Cu2ZnSi2 [C2/m, monoclinic], biaxially strained by -1% in the (001) plane
functional: DFT (r2SCAN)
longest Cu–neighbour distance in the first coordination sphere: 2.633 Å
εzz (z normal to the (001) plane): 1.136 %